DFT results

HSE gives Ti4AlCN2 [P6_3/mmc] an enthalpy of formation of -1.38 eV per atom.

BEEF-vdW gives LaAlGe2 [Cmcm] (remark: doubtful: it includes the strain energy of another functional's geometry) an enthalpy of formation of -0.48 eV per atom.

r²SCAN+rVV10 gives beta-bismuth tantalate an enthalpy of formation of -2.47 eV per atom.

MACE-MPA-0+D3(BJ) (machine-learned potential) gives ReSeTe [P-1] an enthalpy of formation of -0.26 eV per atom.

r²SCAN predicts that GdLa2O3 [P-3m1] has an enthalpy of formation of -3.04 eV per atom.

optB86b-vdW gives Rh5Zn4Si [P4/mmm] (remark: doubtful: it includes the strain energy of another functional's geometry) an enthalpy of formation of -0.49 eV per atom.

GGA-PBEsol predicts that lead metaantimonate [P-31m] has an enthalpy of formation of -1.52 eV per atom.

HSE predicts that Zr3Se2 [I4/mmm] (remark: doubtful: it includes the strain energy of another functional's geometry) has an enthalpy of formation of -1.21 eV per atom.